formula, method, remark, electron injection barrier [eV], hole injection barrier [eV], expt.
Fm-3m Cu(111) on C2/c Y2SiO5(20-1), r2SCAN+rVV10 with HSE06 band edges, this method failed a lab check: a barrier's change between two metals on one substrate, 2.58, 3.98, -
ZrN on BAs(001), r2SCAN with HSE06 band edges, this method failed a lab check: a barrier's change between two contacts on one III–V crystal; this method failed a lab check: a barrier's change between two nitrides or other such compounds on Si or Ge, 1.72, 0.0438, -
hexagonal YSi2(10-10)/tetragonal BaZrN2(001) stack, r2SCAN+rVV10 with HSE06 band edges, this method failed a lab check: a barrier's change between two metals on one substrate, 0.00776, 1.98, -
"Fm-3m Cu(110) on R-3c IrF3(10-14), fit 2", r2SCAN+rVV10 with HSE06 band edges, this method failed a lab check: a barrier's change between two metals on one substrate, 2.35, 0.881, -
cubic TaIr3(110)/cubic RuSi(110) stack, r2SCAN+rVV10 with HSE06 band edges, this method failed a lab check: a barrier's change between two metals on one substrate, 0.407, 0.290, -
hexagonal TaB2(10-11)/orthorhombic GeS(100) stack, r2SCAN+rVV10 with HSE06 band edges, this method failed a lab check: a barrier's change between two metals on one substrate, 0.777, 0.912, -
tetragonal CoPt(001)/tetragonal MnF2(100) stack, r2SCAN+rVV10 with HSE06 band edges, this method failed a lab check: a barrier's change between two metals on one substrate, 2.69, 2.13, -
IrGe/ZnTe(110) interface, r2SCAN with HSE06 band edges, this method failed a lab check: a barrier's change between two contacts on one III–V crystal; this method failed a lab check: a barrier's change between two nitrides or other such compounds on Si or Ge, 1.16, 0.797, -
"Fm-3m Ca(110) on Fm-3m LiBr(110), fit 3", r2SCAN+rVV10 with HSE06 band edges, this method failed a lab check: a barrier's change between two metals on one substrate, 1.46, 4.67, -
Ga(010)/Sb2Te3 monolayer, r2SCAN+rVV10 with HSE06 band edges, "this method failed a lab check: a barrier's change between two contacts, against spectra", -0.182, 0.916, -
hexagonal TiSe(10-10)/rhombohedral KPrO2(10-14) stack, r2SCAN+rVV10 with HSE06 band edges, this method failed a lab check: a barrier's change between two metals on one substrate; 4f levels left out, 3.49, 1.53, -
cubic SmRh(110)/tetragonal Bi2MgO6(110) stack, r2SCAN+rVV10 with HSE06 band edges, this method failed a lab check: a barrier's change between two metals on one substrate; 4f levels left out, -1.14, 2.21, -
P4/mmm FePt(101) on P63mc BeO(0001)A, r2SCAN+rVV10 with HSE06 band edges, this method failed a lab check: a barrier's change between two metals on one substrate, 4.90, 4.70, -
Ni2Si on Si(001), r2SCAN with HSE06 band edges, this method failed a lab check: a barrier's change on adding atoms, 0.563, 0.556, "Ni2Si on Si: Schottky barrier for electrons 0.66 eV (earlier reports, (111) and (100) substrates)"
Fm-3m Rh(100) on Fm-3m LaN(100), r2SCAN+rVV10 with HSE06 band edges, this method failed a lab check: a barrier's change between two metals on one substrate, -0.142, 0.784, -
cubic Ag(100)/trigonal CaZn2P2(0001) stack, r2SCAN+rVV10 with HSE06 band edges, this method failed a lab check: a barrier's change between two metals on one substrate, 0.836, 0.661, -